First-principles data

* Sr2InTeS5 in Cmc21: r2SCAN+rVV10 S 3p electron count per atom (filled states) 4.9, occupied S 3p band centre relative to EF -3.26 eV
* monoclinic GeLa₂NiO₆ in C2/m: r2SCAN+U Ge 4s electron count per atom (filled states) 0.6, mean energy of the filled germanium 4s states measured from the valence band edge -7.74 eV, Ge 4p electron count per atom (filled states) 0.9, mean energy of the filled germanium 4p states measured from the valence band edge -4.82 eV, O 2p electron count per atom (filled states) 4.9, mean energy of the filled oxygen 2p states measured from the valence band edge -2.48 eV